First-principles data

HfSiO4, Cl_i migration, zircon-type, 1+ charge state
functional: RPA+ on HSE06's orbitals
remark: The lowest form's or the saddle's largest moves, in the smaller cell and then in HSE06, add up to over 0.8 Å, so HSE06's value is less sure; this method missed its lab check
migration barrier along [0 0 1]: 0.28 eV

Cr8Mn3AgS16(10-14) (R3m), terminated by Mn (out of AgMn) over 4 S and 4 Cr
functional: r²SCAN
vacuum work function: 5.4 eV

Al3PtY3Ge2(0001) (P-62m), terminated by Y3Pt over Al3Ge2 and, on the other side, terminated by Al3Ge2 over Y3Pt
functional: r²SCAN
avg. surface energy γs: 1.75 J/m²
directionally averaged mean tensile surface stress f: 2.3 N/m

hexagonal NiSe(10-10) (P6_3/mmc), terminated by Se over 2 Ni
functional: r²SCAN
mean in-plane tensile surface stress: 1.7 N/m

alpha-quartz SiO2 (P3221), Hf on Si's site next to interstitial K
functional: PBE0
remark: the host may rearrange around Hf_Si–K_i(-1)
transition level (+/−) above Ev: 6.74 eV

CuCsS4 (P2_12_12_1), Cu vacancy, at the allowed chemical potentials that minimize its formation energy
functional: r2SCAN+rVV10 with HSE06 band edges
remark: From another starting structure this defect rearranged the whole cell, so a lower form exists, its energies are upper limits, and its levels may be wrong
ΔEf(q = +1) with the Fermi energy at the VBM: 0.09 eV
ΔEf(q = 0) with the Fermi energy at the VBM: 0.59 eV
ΔEf(q = -1) with the Fermi energy at the VBM: 1.51 eV

AcSF (P4/nmm), N-on-S substitution, at the allowed chemical potentials that minimize its formation energy
functional: r2SCAN with HSE06 band edges
remark: further charges may be stable
midgap formation energy: 2.18 eV

BiMg2O6P (Pnma), Bi vacancy
functional: HSE06
triple acceptor level (2−/3−) above Ev: 2.54 eV
triple acceptor level (2−/3−) below Ec: 2.54 eV